Computed values

Crystal	Space group	System	Functional	0–0 transition energy for electron capture starting from charge state +1 [eV]	Reorganization energy for electron capture by the q = +1 defect [eV]	Average vibrational quantum for electron capture by a centre of charge +1 [meV]	HR factor S, lower limit (e⁻ capture, charge state +1)	Classical energy barrier to non-radiative electron capture by the defect in charge state +1 [eV]	Emission FWHM at 300 K for electron capture in charge state +1 [eV]
InAl3P4	P-43m	Re on In's site, an ordered alloy	r2SCAN with HSE06 band edges	1.45	0.14	41	3.4	3.07	0.22